trigonal Te, substitutional Bi atom, 1/27 substitution by RPBE (remark: doubtful: it includes the strain energy of another functional's geometry) -> substitution energy -0.15 eV
Al$_{2}$AsInP$_{2}$ (100) (Imm2), d$_{slab}$ = 8.0 Å by HSE06 hybrid DFT -> calculated smallest direct gap 2.305 eV
MgSe$_{2}$Zn (10-10) (P6$_{3}$mc), d$_{slab}$ = 3.5 Å by DFT (PBEsol) -> ionization potential 5.98 eV
FeMoSi$_{2}$ (P2$_{1}$) by DFT (PBEsol) -> lattice constant a 4.653 Å, lattice constant b 4.622 Å, lattice constant c 4.682 Å, density 6.861 g/cm³, mean distance to the nearest neighbour 2.330 Å, β of the conventional cell 91.16 °
Ag$_{2}$F$_{5}$Na$_{3}$ (010) (Immm), d$_{slab}$ = 9.7 Å by DFT (PBE) -> surface energy 0.21 J/m²
MgTe (10-10) (P6$_{3}$mc), d$_{slab}$ = 3.9 Å by DFT (PBEsol) -> surface energy 0.31 J/m²
L12 FeNi$_{3}$ (111) (Pm-3m), d$_{slab}$ = 6.0 Å by DFT-LDA (remark: doubtful) -> spin polarisation near the Fermi level -55.23 %
S$_{3}$Sn$_{2}$Te (P3m1) by PBE+D3 -> density of states within about 0.4 eV of the Fermi level 0.264 states/eV per atom
AsB$_{2}$Sb (P-4m2) by DFT (PBE) -> volume 16.0 Å³ per atom
AlGaInN$_{4}$Sc (Imma) by DFT (PBEsol) -> energy of mixing from ScInAl2N4 and ScInGa2N4 in the Imma structure 0.871 meV/atom
As$_{2}$BaCoNi (100) (I-4m2), d$_{slab}$ = 6.1 Å by DFT (PBE) -> net magnetic moment 0.00 μB per atom
MgY (P-6m2), neutral Mg-on-Y antisite defect (next to 12 Y), supercell size: 24 atoms, chemical potential limit: Mg-rich by PBE+D3(BJ)-ATM+SOC (remark: doubtful: it includes the strain energy of another functional's geometry) -> formation energy 0.11 eV
epsilon-NTi$_{2}$ (001), d$_{slab}$ = 6.0 Å by DFT-LDA -> density of states within about 0.2 eV of the Fermi level 1.024 states/eV per atom
SiH (P-3m1), sheet, 4 layers by HSE06@PBE -> ionization potential 5.52 eV
In6AlGaN8 (Cm) by PW91 (remark: doubtful) -> hole mass (harmonic mean over directions) 0.711 m_e
GeMg$_{4}$O$_{8}$Si (P3m1), neutral native Si interstitial, 28 atoms per supercell, pure elements as reference by SCAN (remark: doubtful: it includes the strain energy of another functional's geometry) -> formation energy 3.71 eV